First-principles data

| Crystal | Space group | Case | Method | Result |
|---|---|---|---|---|
| hcp Mg | P63/mmc | +4.5% biaxial strain in the (10-10) plane, other dimensions held | EAM (force field) | E<sub>strain</sub> 24.30 meV per atom; avg. in-plane stress (+ = tension) 3.280 GPa |
| zinc blende boron phosphide | F-43m | uniaxially strained by -1.5% along [110] | PBEsol+D3(BJ) | E<sub>strain</sub> 3.307 meV per atom; axial stress under uniaxial loading (tensile positive) -6.145 GPa |